First-principles data

Pt4TaZn3 (P4/mmm, tetragonal) / HSE06 hybrid DFT / bulk modulus B_0 200 GPa
A15 triniobium aluminide, Be_Al center, substitution level 1/8 / DFT (PBEsol) / substitution energy 1.23 eV
Zr5Ge3N (P63/mcm), neutral N vacancy, 36-atom cell, from the pure elements / PET-OMAD-S (machine-learned potential) / formation enthalpy 3.33 eV
Sr4CaO5 (I4/m), (110) surface, 11.3 Å film / r2SCAN+D4 / electron affinity 0.83 eV